Simulation summary

We ran PBEsol on FeRuPr2Si2 (No. 115) (remark: doubtful) and found that its theoretical band gap is 0.00 eV. We ran HSE06 on EuCO3 (R3m) (on the lattice of BaCO3) and found that its theoretical band gap is 2.88 eV. We ran r2SCAN on PbGe (No. 186) (ε_biax = +1.5% in the (11-20) plane) and found that its theoretical band gap is 0.00 eV. When zinc-blende carborundum (ε_biax = +1% in the (111) plane) is calculated with rSCAN, the theoretical band gap is 1.68 eV. When unstrained SiC (β (cubic, diamond-type), F-43m) is measured, the band gap is 2.2 eV. When AlB5N6 (No. 189) (-3% strain applied along the [1-100] axis) is calculated with HSE06@PBE, the theoretical band gap is 5.10 eV. We ran HSE06@PBE on Al3Ga2InN6 (No. 156) (-3% [0001] uniaxial strain, lateral dimensions fixed) and found that its theoretical band gap is 2.58 eV. When a 2D slab of Ti2ZrHf2S10 (uniaxial strain εyy = +1%, y in-plane and ⊥ shortest lattice vector) is calculated with HSE06, the theoretical band gap is 1.42 eV. When cadmium thioindate (CdIn2S4) (No. 227) is calculated with HSE06, the theoretical band gap is 2.36 eV. When it is measured, the band gap is 2.28 eV (300 K, indirect, absorption). When WHfS4 (No. 65) (under 1 GPa) is calculated with LAK, the theoretical band gap is 0.00 eV. When a sheet of Sb2Ge2S5 is calculated with LDA, the theoretical band gap is 0.48 eV. When Ga8Se7S (No. 8) is calculated with r²SCAN+D4, the theoretical band gap is 1.34 eV. When hafnium(IV) oxide (HfO2) (No. 29) (ε_biax = +2.4% in the (001) plane) is calculated with PBE0@PBE, the theoretical band gap is 7.03 eV. As measured, HfO2 (phase not stated) has a band gap of 5.6 eV (approximate, gate dielectric).